{"formula": "polar orthorhombic HfO₂", "sg": "Pca2₁", "case": "Al substitutional on Hf next to a missing O atom, in its lowest form at each charge", "xc": "DD-r2SCAN", "remark": "the supercell may bias an open shell's anisotropy; not checked against measurements", "lowest principal value of the elastic dipole (positive if it expands the crystal) (charge 0) [eV]": -17.8, "middle principal value of the elastic dipole (positive if it expands the crystal) (charge 0) [eV]": -12.0, "highest principal value of the elastic dipole (positive if it expands the crystal) (charge 0) [eV]": -1.8}
{"formula": "4H-SiC", "sg": "P6₃mc", "case": "interstitial Au, in its lowest form at each charge", "xc": "HSE06", "remark": "not checked against measurements", "lowest principal value of the elastic dipole (positive if it expands the crystal) (charge -1, Fermi level at the valence band top) [eV]": 24.6, "middle principal value of the elastic dipole (positive if it expands the crystal) (charge -1, Fermi level at the valence band top) [eV]": 25.6, "highest principal value of the elastic dipole (positive if it expands the crystal) (charge -1, Fermi level at the valence band top) [eV]": 40.4}
{"formula": "alpha-Al₂O₃", "case": "Ca substitutional on Al, in its lowest form at each charge", "xc": "HSE06", "remark": "not checked against measurements", "lowest principal value of the elastic dipole (positive if it expands the crystal) (charge -1, Fermi level at the valence band top) [eV]": 10.1, "middle principal value of the elastic dipole (positive if it expands the crystal) (charge -1, Fermi level at the valence band top) [eV]": 26.1, "highest principal value of the elastic dipole (positive if it expands the crystal) (charge -1, Fermi level at the valence band top) [eV]": 26.1}